DFT results

Formula	Space group	Case	Theory	Remark	Result	measured
ScZrNi2SnSb	R3m, no. 160	-	DFT (r2SCAN)	-	V/N 18.9 A^3/atom	-
Sr2CuGa	R3m	-	DFT (r2SCAN)	-	ρ(300 K) for 8 nm × 8 nm wire (r2SCAN, SOC-corrected where applicable) 64.6 uOhm cm; τ_Drude (300 K, r2SCAN, SOC-corrected where applicable) 11.5 fs; r2SCAN Ziman electron-phonon resistivity at 77 K, SOC-corrected where applicable 9.12 uOhm cm; Drude plasma energy at the r2SCAN level, with any correction for the spin-orbit interaction 3.04 eV; r2SCAN phonon-limited temperature coefficient of resistivity α at 300 K with any correction for spin-orbit coupling 0.347 % per K; resistivity anisotropy ρ_max/ρ_min (r2SCAN, with any spin-orbit correction) 1.47	-
KMgAsO4	Pna21, no. 33	(100) facet	DFT (r2SCAN)	-	IP 5.50 eV	-
Y2GeP	Cmcm, no. 63	-	hybrid DFT (HSE06)	-	V/N 22.8 A^3/atom	-
Ag2SbSe3	Pnma	-	r²SCAN+rVV10	-	V/N 22.5 A^3/atom	-
Ca3SiN3	R-3	(3-2-12) surface	DFT (r2SCAN)	-	IP 2.61 eV	-
PbSc2Se4	Pnma	-	G₀W₀@r²SCAN (with r²SCAN's spin-orbit coupling added)	-	smallest direct bandgap in single-shot GW (G₀W₀) with spin–orbit effects 2.49 eV; lowest direct bandgap relative to the fundamental bandgap (one-shot GW with spin-orbit interaction) 0.36 eV	-
Al2Ge2O7	C2/c	compare: mixture	LDA against the same mixture relaxed again	-	LDA decomposition energy (compound minus competing-phase mixture) 68 meV atom⁻¹	-
Na5AsS4Br2	Amm2, no. 38	-	hybrid DFT (HSE06)	-	calculated Eg (direct) 3.26 eV	-
SrGd2O4	Pnma, no. 62	-	DFT (r2SCAN)	-	bulk modulus B0 107 GPa	-
HfGeO4	I41/a, no. 88	-	DFT (r2SCAN)	-	r²SCAN fraction of the positive part of CTE(300 K) compensated by modes with γi < 0 2 %; mean linear thermal expansion coefficient at 300 K within the full quasi-harmonic approximation (r2SCAN) 4.8 ×10⁻⁶ K⁻¹; highest linear thermal expansivity over all directions at 300 K from r2SCAN 7.2 ×10⁻⁶ K⁻¹; min. directional CLTE (r2SCAN, 300 K) 3.4 ×10⁻⁶ K⁻¹; lowest axial thermal expansion coefficient α_min at 300 K from r²SCAN 3.4 ×10⁻⁶ K⁻¹; spread of the three axial thermal expansion coefficients at 300 K (r2SCAN) 3.76 ×10⁻⁶ K⁻¹	-
K6CoS4	P63mc, no. 186	-	DFT (r2SCAN)	-	shear elastic modulus 13 GPa; Young's modulus E 33 GPa	-
Sb2O3	P212121, no. 19	-	DFT (r2SCAN)	-	calculated Kane energy EP of the lowest direct interband transition 0.11 eV	-
Sc5Te3	P63/mcm, no. 193	-	DFT (r2SCAN)	-	shear elastic modulus 31 GPa; Young's modulus E 81 GPa	-
Ca2HgCdS4	I-42m	-	r²SCAN+rVV10	-	total magnetic moment per atom 0.00 Bohr magnetons per atom	-
Na3HgF7	Cm, no. 8	(10-1) facet	DFT (r2SCAN)	may be polar	specific surface energy 0.31 J m-2	-
NaLaTa2O7	I-4m2, no. 119	-	hybrid DFT (HSE06)	-	calculated band gap 3.85 eV	-
SrTi(BO3)2	R-3, no. 148	-	the Bethe-Salpeter equation (on r²SCAN's bands)	-	S1 exciton binding energy (BSE) 1.377 eV; ΔEST 169.6 meV; polarization-maximized oscillator strength of the lowest bright excitonic transition 0.8 per nm³; total oscillator strength per unit volume of the lowest-energy bright exciton 0.55 per nm³; energy of the first non-dark singlet exciton relative to the lowest singlet 46 meV; splitting between the lowest singlet and the lowest bright exciton 61 meV	-
In2GeS	I-42d, no. 122	(102) facet	DFT (r2SCAN)	-	specific surface energy 0.56 J m-2	-
Fe3Ni	Cmmm, no. 65	-	DFT (r2SCAN)	-	shear elastic modulus 52 GPa; Young's modulus E 144 GPa	-
orthorhombic SrCeO3	-	-	DFT (r2SCAN)	-	D_calc 5.74 g cm⁻³; E_hull (compound itself excluded from the hull) 21 meV atom⁻¹; E_coh per atom 6.29 eV/atom	density 5.854 g/cm³ (perovskite, from unit-cell volume)
Tm6Ni2Pb	Immm	wavelength: 430, thickness: 10	r²SCAN, for the best-conducting or the mean polarisation	above a zero of ε1 at 1.34 eV that is too damped to count	lowest plasmon excitation energy (polarization-averaged or polarized along the best-conducting direction) 13.66 eV	-
Zr5Pb3O	P63/mcm, no. 193	-	the bands' velocities (r²SCAN, with PBEsol's spin-orbit correction)	-	Drude plasma energy at the r2SCAN level, with any correction for the spin-orbit interaction 2.71 eV	-
Sc2CuS	Cmcm, no. 63	-	DFT (r2SCAN)	-	total magnetic moment per atom 0.00 Bohr magnetons per atom	-